Simulation summary

With r²SCAN, we obtain for SrHgO₂ (space group R3̄m, #166) (at 600 K) a frequency below which heat is carried in 100 nm grains (50%) of 49 cm-1 and a frequency below which heat is carried in 100 nm grains (90%) of 140 cm-1.